DFT results

Sc2TiPt2In3 (Amm2) | r2SCAN meta-GGA | energy width ΔE of the hyperbolic window 0.00 eV | average interband ε₂ between 800 and 2500 nm 37
hexagonal Os$_{2}$Tm (P6$_{3}$/mmc) | r2SCAN meta-GGA | energy width ΔE of the hyperbolic window 0.00 eV | average interband ε₂ between 800 and 2500 nm 48